DFT results

With r2SCAN, we obtain for tetragonal ordered Cd$_{0.2}$Zn$_{0.8}$O (space group I$\bar{4}$m2) a largest shear thickness coupling k2 of 20.0 %, a largest clamped film e31f of 1.21 C/m² and a largest harvesting figure of 15.1 GPa.
With r2SCAN+rVV10 and r2SCAN, we obtain for trigonal RhSeF (space group P3m1) a largest shear thickness coupling k2 of 1.2 %, a largest clamped film e31f of 0.47 C/m² and a largest harvesting figure of 2.6 GPa.
Calculations on K6CdO4 (space group P63mc) with r2SCAN yield a largest shear thickness coupling k2 of 1.5 %, a largest clamped film e31f of 0.19 C/m² and a largest harvesting figure of 0.48 GPa.
Calculations on cubic ordered Mg$_{0.75}$Hg$_{0.25}$Se (space group P$\bar{4}$3m) with r2SCAN+rVV10 and r2SCAN yield a largest shear thickness coupling k2 of 3.7 %, a largest clamped film e31f of 0.29 C/m² and a largest harvesting figure of 1.0 GPa.
With r2SCAN+U and HSE06, we obtain for rhombohedral Bi$_2$MnPdO$_6$ (space group R3) a largest shear thickness coupling k2 of 14.6 %, a largest clamped film e31f of 2.48 C/m² and a largest harvesting figure of 12.7 GPa.
Calculations on hexagonal Er$_3$BeCrS$_7$ (space group P6$_3$) with r2SCAN and PBEsol+U yield a largest shear thickness coupling k2 of 1.1 %, a largest clamped film e31f of 0.51 C/m² and a largest harvesting figure of 1.8 GPa.
Calculations on orthorhombic YAuTe$_2$ (space group Ima2) with r2SCAN+rVV10 and r2SCAN yield a largest shear thickness coupling k2 of 0.3 %, a largest clamped film e31f of 0.45 C/m² and a largest harvesting figure of 1.4 GPa.
With r2SCAN+U+rVV10 and HSE06, we obtain for NH4V(NH3)O(PO4) (space group P21) a largest shear thickness coupling k2 of 3.9 %, a largest clamped film e31f of 0.21 C/m² and a largest harvesting figure of 0.85 GPa.
Calculations on monoclinic KAsSe$_2$ (space group Cc) with r2SCAN+rVV10 and r2SCAN yield a largest shear thickness coupling k2 of 1.5 %, a largest clamped film e31f of 0.21 C/m² and a largest harvesting figure of 0.53 GPa.
Calculations on monoclinic Bi(HSeO$_3$)(SeO$_3$) (space group Cc) with r2SCAN+rVV10 and r2SCAN yield a largest shear thickness coupling k2 of 1.5 %, a largest clamped film e31f of 0.60 C/m² and a largest harvesting figure of 3.5 GPa.
Calculations on trigonal ordered W$_{0.5}$Mo$_{0.5}$Se$_{0.5}$S$_{1.5}$ (space group P3m1) with r2SCAN+rVV10 and r2SCAN yield a largest shear thickness coupling k2 of 0.0 %, a largest clamped film e31f of 0.00 C/m² and a largest harvesting figure of 0 GPa.
With r2SCAN, we obtain for CdZnSeS (space group R3m) a largest shear thickness coupling k2 of 0.5 %, a largest clamped film e31f of 0.15 C/m² and a largest harvesting figure of 0.3 GPa.
Calculations on ScInSeS (space group R3m) with r2SCAN yield a largest shear thickness coupling k2 of 14.3 %, a largest clamped film e31f of 0.95 C/m² and a largest harvesting figure of 1.3 GPa.
Calculations on orthorhombic RuSbAs (space group Pmn2$_1$) with r2SCAN yield a largest shear thickness coupling k2 of 0.0 %, a largest clamped film e31f of 0.20 C/m² and a largest harvesting figure of 0.13 GPa.
Calculations on GdY7O12 (space group I212121) with r2SCAN and HSE06 yield a largest shear thickness coupling k2 of 0.0 %, a largest clamped film e31f of 0.01 C/m² and a largest harvesting figure of 0 GPa.
With r2SCAN, we obtain for tetragonal LaIn(AsO$_4$)$_2$ (space group I$\bar{4}$) a largest shear thickness coupling k2 of 23.7 %, a largest clamped film e31f of 1.85 C/m² and a largest harvesting figure of 20.2 GPa.
Calculations on triclinic TaV$_2$O$_6$ (space group P1) with r2SCAN+U and HSE06 yield a largest shear thickness coupling k2 of 7.7 %, a largest clamped film e31f of 1.04 C/m² and a largest harvesting figure of 5.5 GPa.
With r2SCAN, we obtain for tetragonal Mg$_2$InTaN$_4$ (space group I$\bar{4}$2m) a largest shear thickness coupling k2 of 1.9 %, a largest clamped film e31f of 0.42 C/m² and a largest harvesting figure of 2.3 GPa.
With r2SCAN and HSE06, we obtain for monoclinic GdY$_{15}$O$_{24}$ (space group C2) a largest shear thickness coupling k2 of 0.0 %, a largest clamped film e31f of 0.00 C/m² and a largest harvesting figure of 0 GPa.
Calculations on monoclinic ordered CuGaSe$_{1.5}$S$_{0.5}$ (space group C2) with r2SCAN yield a largest shear thickness coupling k2 of 0.0 %, a largest clamped film e31f of 0.05 C/m² and a largest harvesting figure of 0 GPa.
Calculations on Nd4FeOS6 (space group P63mc) with r2SCAN and HSE06 yield a largest shear thickness coupling k2 of 5.3 %, a largest clamped film e31f of 0.55 C/m² and a largest harvesting figure of 1.7 GPa.
Calculations on Li2B4O7 (space group I41cd) with r2SCAN yield a largest shear thickness coupling k2 of 12.0 %, a largest clamped film e31f of 0.37 C/m² and a largest harvesting figure of 2.2 GPa.
Calculations on Mg2ScTaO6 (space group R3) with r2SCAN yield a largest shear thickness coupling k2 of 5.4 %, a largest clamped film e31f of 0.98 C/m² and a largest harvesting figure of 5.9 GPa.
With r2SCAN+U and HSE06, we obtain for Cu3Fe4V6O24 (space group P1) a largest shear thickness coupling k2 of 0.9 %, a largest clamped film e31f of 0.37 C/m² and a largest harvesting figure of 0.84 GPa.
With r2SCAN+rVV10 and r2SCAN, we obtain for monoclinic ordered MgTe$_{0.5}$Se$_{0.5}$ (space group Cm) a largest shear thickness coupling k2 of 2.9 %, a largest clamped film e31f of 0.21 C/m² and a largest harvesting figure of 0.7 GPa.
With r2SCAN, we obtain for tetragonal CaAgInF$_6$ (space group P4$_2$nm) a largest shear thickness coupling k2 of 0.1 %, a largest clamped film e31f of 0.05 C/m² and a largest harvesting figure of 0.04 GPa.
Calculations on monoclinic MgSiAsP (space group Cc) with r2SCAN yield a largest shear thickness coupling k2 of 1.0 %, a largest clamped film e31f of 0.25 C/m² and a largest harvesting figure of 0.7 GPa.
Calculations on nowackiite (Cu$_6$Zn$_3$As$_4$S$_{12}$) with r2SCAN yield a largest shear thickness coupling k2 of 0.1 %, a largest clamped film e31f of 0.12 C/m² and a largest harvesting figure of 0.14 GPa.
Calculations on monoclinic K$_2$Hg$_3$Ge$_2$S$_8$ (space group C2) with r2SCAN+rVV10 and r2SCAN yield a largest shear thickness coupling k2 of 1.3 %, a largest clamped film e31f of 0.10 C/m² and a largest harvesting figure of 0.12 GPa.
Calculations on Te2SO4F6 (space group P212121) with r2SCAN yield a largest shear thickness coupling k2 of 4.9 %, a largest clamped film e31f of 0.21 C/m² and a largest harvesting figure of 0.76 GPa.
With r2SCAN, we obtain for monoclinic YSiF$_7$ (space group P2$_1$) a largest shear thickness coupling k2 of 3.6 %, a largest clamped film e31f of 0.32 C/m² and a largest harvesting figure of 1.8 GPa.
Calculations on trigonal MnScInF$_6$ (space group P312) with r2SCAN+U and HSE06 yield a largest shear thickness coupling k2 of 1.9 %, a largest clamped film e31f of 0.28 C/m² and a largest harvesting figure of 0.67 GPa.